DFT results

r2SCAN+rVV10//rev-vdW-DF2 predicts that the reaction ZnBr* + H* → Zn* + HBr* on W(110) (remark: this method puts whole depositions too far uphill) has a reaction energy for separately adsorbed reactants and products of 2.20 eV.

rev-vdW-DF2 predicts that MoO(OH)* dissociation to MoO₂* + H* at the (111) surface of molybdenum (remark: this method puts whole depositions too far uphill) has a reaction energy for separately adsorbed reactants and products of -0.71 eV.

optB88-vdW//rev-vdW-DF2 gives the reaction CNH* → NH* + C* on Co/Si-terminated CoSi(100) (remark: not checked against measurements; the surface itself rearranges) a reaction energy for separately adsorbed reactants and products of 0.71 eV.

HSE06-D3(BJ)//r2SCAN+rVV10 predicts that the reaction Mo(cht)(CO)3 → Mo(cht)(CO)2* + CO (Mo(cht)(CO)3 = tricarbonyl(cycloheptatriene)molybdenum) at a full inhibitor layer of acetylacetone (enol) (bound by Hacac + OH* → C5H7O2* + H2O; 3.6 per nm²) on OH-terminated amorphous Al₂O₃ (7.2 OH nm⁻²) (1.11 nm² cell) (remark: not checked against measurements; a surface atom is drawn up, over an unknown barrier; one patch of a glass that a learned potential made; the slab has a lower form) has a ΔE, separated reactants → adsorbed products of 1.62 eV and a reaction energy including product desorption, relative to the separated reactants of 1.96 eV.

rev-vdW-DF2 predicts that the reaction Mo(N(CH3)2)* → Mo* + N(CH3)2* on Si-terminated tetragonal MoSi2(112) (remark: this method puts whole depositions too far uphill) has a reaction energy for separately adsorbed reactants and products of 0.32 eV.

ωB97M-V//r2SCAN+rVV10 gives the reaction O-H* + Hf(MeCp)2Me(OMe) → O-Hf(MeCp)2(OMe)* + CH4 (Hf(MeCp)2Me(OMe) = methoxo(methyl)bis(methylcyclopentadienyl)hafnium) at a full inhibitor layer of butylphosphonic acid (bound by BuPO3H2 + OH* → PC4H10O3* + H2O; 3.3 per nm²), less one molecule per cell, on OH-terminated amorphous HfO₂ (6.7 OH nm⁻²) (1.19 nm² cell) (remark: not checked against measurements; a product has no bond to the surface, and might desorb; a surface atom is drawn up, over an unknown barrier; one patch of a glass that a learned potential made) a ΔE, separated reactants → adsorbed products of -1.74 eV.

PBE0-D3(BJ) on r2SCAN+rVV10 geometries gives the reaction Si-C + H2O → Si-OH + H-C of one molecule with one Si-C bond in hydrogenated a-SiC containing 42 atom % H (Si₄₀C₄₄H₆₀ supercell) (mean over 3 typical bonds) (remark: the same calculation in r2SCAN+rVV10 missed its lab check on reaction energies; the glass is a bond-switching model) an overall reaction energy from the free gas molecule and guest-free glass to the product (negative if downhill) of 0.73 eV.

r2SCAN+rVV10//rev-vdW-DF2 predicts that Al(CH₃)Cl_ad → Al(CH₃)_ad + Cl_ad on Al-terminated γ-TiAl (110) (remark: this method puts whole depositions too far uphill; the slab's lower magnetic state isn't used) has a reaction energy for separately adsorbed reactants and products of 0.15 eV.

rev-vdW-DF2 predicts that CCN* dissociation to C2* + N* at the (211) surface of iridium (remark: not checked against measurements) has a reaction energy for separately adsorbed reactants and products of -0.79 eV.

PBE0-D3(BJ) on r2SCAN+rVV10 geometries gives the reaction La-O + HF → La-F + H-O of one molecule with one La-O bond in glassy LaAlO₃ (at one 2.53 Å bond picked for a low transition state, with the attacked La bonded to 6 O, and the leaving O to 1 Al and 3 La at angles of 96°, 98° and 174° to the bond) (remark: the same calculation in r2SCAN+rVV10 missed its lab check on reaction energies; a learned potential made the glass; other bonds change too; the search is unsure in glasses with a metal; the molecule falls apart with no barrier; the attacked bond doesn't fully break) an overall reaction energy from the free gas molecule and guest-free glass to the product (negative if downhill) of -1.97 eV.

rev-vdW-DF2//r2SCAN+rVV10 gives the reaction RuCpEt(CO)2 → Ru(C5H5)Et(CO)* + CO* (RuCpEt(CO)2 = dicarbonyl(cyclopentadienyl)(ethyl)ruthenium) at a full inhibitor layer of (dimethylamino)trimethylsilane (bound by SiMe3(NMe2) → SiC5H14N* + ½ H2; 1.9 per nm²) on clean (0001) surface of ruthenium (1.57 nm² cell) (remark: not checked against measurements; the inhibitors move aside, over an unknown barrier) a ΔE, separated reactants → adsorbed products of -1.95 eV.

optB88-vdW//rev-vdW-DF2 gives CH₂C(CH)OH* dissociation to CH₂C(CH)O* + H* at the (111) surface of copper (remark: not checked against measurements) a reaction energy for separately adsorbed reactants and products of 0.39 eV.

RPBE//rev-vdW-DF2 predicts that the I2(a) → 2 I(a) step on a NiSi₂(111) slab with Si termination (remark: not checked against measurements) has a reaction energy for separately adsorbed reactants and products of -1.69 eV.

r2SCAN+rVV10//rev-vdW-DF2 gives c-[CH(O)CHCHCHCH]* + O* → c-[CCH(O)CHCHCH]* + OH* on Rh(211) (remark: not checked against measurements; the slab's lower magnetic state isn't used) a reaction energy for separately adsorbed reactants and products of -0.29 eV.

HSE06-D3(BJ)//r2SCAN+rVV10 gives the ligand transfer F* + Hacac → acac* + HF, which hands acac to a top Al atom (originally bonded to 6 F) on α-AlF3(01-12) at its sixfold site (1.92 nm² cell) (remark: not checked against measurements; the product has a lower form) a reaction energy at infinite separation of both reactants and products of -0.70 eV and a desorption energy of the gaseous reaction product of 1.45 eV.

RPBE//rev-vdW-DF2 predicts that the reaction CH2C(O)O* → CH2* + CO2* on Ni(111) (remark: not checked against measurements) has a reaction energy for separately adsorbed reactants and products of -0.51 eV.